| compound | case | functional | remark | result |
|---|---|---|---|---|
| amorphous SiO2 film surface with an areal OH density of 4.1/nm² | HfCl4 adsorbed on a full inhibitor layer of acetic acid (bound by AcOH + OH* → C2H3O2* + H2O; 3.4 per nm²), less one molecule per cell,, 1.45 nm² cell | transition-state theory on optB88-vdW//r2SCAN+rVV10 | not checked against measurements; one patch of a glass that a learned potential made; the slab has a lower form; with estimated vibrations | Arrhenius activation energy of molecular desorption (250 °C) 1.24 eV; log10 of the rate constant of molecular desorption in s⁻¹ (150 °C) 2.9; log10 of the rate constant of molecular desorption in s⁻¹ (250 °C) 5.7; log10 of the rate constant of molecular desorption in s⁻¹ (350 °C) 7.6 |
| bare W(110) | tricarbonyl(trimethylenemethane)ruthenium adsorbed on a full inhibitor layer of 3-hexyne (bound by hexyne → C6H9* + ½ H2; 3.4 per nm²), less one molecule per cell,, 1.48 nm² cell | transition-state theory on r2SCAN+rVV10 | not checked against measurements; with estimated vibrations | Arrhenius activation energy of molecular desorption (250 °C) 1.29 eV; log10 of the prefactor of molecular desorption in s⁻¹ (250 °C) 20.3; log10 of the rate constant of molecular desorption in s⁻¹ (150 °C) 4.9; log10 of the rate constant of molecular desorption in s⁻¹ (250 °C) 7.9; log10 of the rate constant of molecular desorption in s⁻¹ (350 °C) 9.8 |
| bare Mo(110) slab | MoO2Cl2 adsorbed on a full inhibitor layer of phenol (bound by phenol → C6H5O* + ½ H2; 2.6 per nm²), less one molecule per cell,, 1.54 nm² cell | transition-state theory on rev-vdW-DF2//r2SCAN+rVV10 | not checked against measurements; with estimated vibrations | Arrhenius activation energy of molecular desorption (400 °C) 4.54 eV; log10 of the rate constant of molecular desorption in s⁻¹ (250 °C) -25.6; log10 of the rate constant of molecular desorption in s⁻¹ (400 °C) -15.8; log10 of the rate constant of molecular desorption in s⁻¹ (550 °C) -9.7 |
| amorphous Al2O3 film surface with an areal OH density of 7.2/nm² | WCl5 adsorbed on a full inhibitor layer of acetic acid (bound by AcOH + OH* → C2H3O2* + H2O; 5.4 per nm²), 1.11 nm² cell | transition-state theory on HSE06-D3(BJ)//r2SCAN+rVV10 | not checked against measurements; one patch of a glass that a learned potential made; the reference layer relaxed to a lower form; the slab has a lower form; with estimated vibrations | Arrhenius activation energy of molecular desorption (400 °C) 1.26 eV; log10 of the rate constant of molecular desorption in s⁻¹ (250 °C) 5.9; log10 of the rate constant of molecular desorption in s⁻¹ (400 °C) 8.7; log10 of the rate constant of molecular desorption in s⁻¹ (550 °C) 10.4 |
| bare (100) face of TiN | butyl(dimethylamino)dimethylsilane adsorbed, 1.16 nm² cell | transition-state theory on r2SCAN+rVV10 | not checked against measurements; crowded by its periodic images | Arrhenius activation energy of molecular desorption (250 °C) 1.45 eV; log10 of the prefactor of molecular desorption in s⁻¹ (250 °C) 20.5; log10 of the rate constant of molecular desorption in s⁻¹ (150 °C) 3.2; log10 of the rate constant of molecular desorption in s⁻¹ (250 °C) 6.5; log10 of the rate constant of molecular desorption in s⁻¹ (350 °C) 8.7; log10 of the rate constant of molecular desorption in s⁻¹ (450 °C) 10.3 |
| Cu2O(100) with bridging OH at an areal density of 5.6/nm², standing in for copper's native oxide | bis(ethylcyclopentadienyl)ruthenium adsorbed on a full inhibitor layer of acetylacetone (enol) (bound by Hacac + OH* → C5H7O2* + H2O; 2.8 per nm²), less one molecule per cell,, 1.43 nm² cell | transition-state theory on rev-vdW-DF2//r2SCAN+rVV10 | not checked against measurements; with estimated vibrations | Arrhenius activation energy of molecular desorption (250 °C) 0.65 eV; log10 of the rate constant of molecular desorption in s⁻¹ (150 °C) 10.4; log10 of the rate constant of molecular desorption in s⁻¹ (250 °C) 11.9; log10 of the rate constant of molecular desorption in s⁻¹ (350 °C) 12.9 |
| amorphous HfO2 film surface with an areal OH density of 6.7/nm² | tetrakis(dimethylamido)hafnium adsorbed on a full inhibitor layer of trimethoxy(phenyl)silane (bound by SiPh(OMe)3 + H* → SiC8H11O2* + CH4O; 2.5 per nm²), 1.19 nm² cell | transition-state theory on HSE06-D3(BJ)//r2SCAN+rVV10 | not checked against measurements; one patch of a glass that a learned potential made; with estimated vibrations | Arrhenius activation energy of molecular desorption (250 °C) 0.76 eV; log10 of the rate constant of molecular desorption in s⁻¹ (150 °C) 10.0; log10 of the rate constant of molecular desorption in s⁻¹ (250 °C) 11.7; log10 of the rate constant of molecular desorption in s⁻¹ (350 °C) 12.9 |
| bare Ru(0001) slab | bis(cyclopentadienyl)ruthenium adsorbed on a full inhibitor layer of pyridine (bound by pyridine → pyridine*; 2.5 per nm²), less one molecule per cell,, 1.57 nm² cell | transition-state theory on r2SCAN+rVV10 | not checked against measurements; with estimated vibrations | Arrhenius activation energy of molecular desorption (250 °C) 0.90 eV; log10 of the prefactor of molecular desorption in s⁻¹ (250 °C) 17.3; log10 of the rate constant of molecular desorption in s⁻¹ (150 °C) 6.5; log10 of the rate constant of molecular desorption in s⁻¹ (250 °C) 8.6; log10 of the rate constant of molecular desorption in s⁻¹ (350 °C) 10.0 |
| amorphous TiO2 film surface with an areal OH density of 4.1/nm² | HfCl4 adsorbed on a full inhibitor layer of 3-hexyne (bound by hexyne + H* → C6H11*; 2.7 per nm²), 1.46 nm² cell | transition-state theory on optB88-vdW//r2SCAN+rVV10 | not checked against measurements; one patch of a glass that a learned potential made; with estimated vibrations | Arrhenius activation energy of molecular desorption (250 °C) 1.83 eV; log10 of the rate constant of molecular desorption in s⁻¹ (150 °C) -4.0; log10 of the rate constant of molecular desorption in s⁻¹ (250 °C) 0.2; log10 of the rate constant of molecular desorption in s⁻¹ (350 °C) 3.0 |
| bare Cu(111) slab | bis(ethylcyclopentadienyl)ruthenium adsorbed on a full inhibitor layer of butanethiol (bound by BuSH → C4H9S* + ½ H2; 6.1 per nm²), less one molecule per cell,, 1.48 nm² cell | transition-state theory on rev-vdW-DF2//r2SCAN+rVV10 | not checked against measurements; with estimated vibrations | Arrhenius activation energy of molecular desorption (250 °C) 0.57 eV; log10 of the rate constant of molecular desorption in s⁻¹ (150 °C) 11.4; log10 of the rate constant of molecular desorption in s⁻¹ (250 °C) 12.7 |
| NH2/NH-terminated amorphous Si3N4 (4.3 NH2/nm², 4.3 NH/nm²) | (1-ethyl-1,4-cyclohexadiene)(ethylbenzene)ruthenium adsorbed on a full inhibitor layer of acetic acid (bound by AcOH + NH2* → C2H3O2* + NH3; 4.3 per nm²), less one molecule per cell,, 1.16 nm² cell | transition-state theory on rev-vdW-DF2//r2SCAN+rVV10 | not checked against measurements; crowded by its periodic images; one patch of a glass that a learned potential made; the slab has a lower form; with estimated vibrations | Arrhenius activation energy of molecular desorption (250 °C) 0.76 eV; log10 of the rate constant of molecular desorption in s⁻¹ (150 °C) 10.0; log10 of the rate constant of molecular desorption in s⁻¹ (250 °C) 11.8; log10 of the rate constant of molecular desorption in s⁻¹ (350 °C) 12.9 |
| hydroxylated m-ZrO2(-111) surface (4.5 bridging OH/nm²) | H2O adsorbed on a full inhibitor layer of bis(dimethylamino)dimethylsilane (bound by SiMe2(NMe2)2 + H* → SiC4H12N* + C2H7N; 2.3 per nm²), 1.33 nm² cell | transition-state theory on rev-vdW-DF2//r2SCAN+rVV10 | r2SCAN+rVV10 missed its lab check on layers' densities and losses | Arrhenius activation energy of molecular desorption (250 °C) 0.79 eV; log10 of the rate constant of molecular desorption in s⁻¹ (150 °C) 7.2; log10 of the rate constant of molecular desorption in s⁻¹ (250 °C) 9.0; log10 of the rate constant of molecular desorption in s⁻¹ (350 °C) 10.2; log10 of the rate constant of molecular desorption in s⁻¹ (450 °C) 11.1 |